Computed values

When Ge₂IrMo₂Ni (001) in P4̄m2 (12.6 Å film) is calculated with r2SCAN+rVV10, the near-Fermi-level density of states (DOS, window half-width ≈ 0.2 eV) is 0.622 states/eV per atom, the electron spin polarization in an energy window around EF is 2.31 % and the largest single-site spin moment (m_max) is 0.897 μB.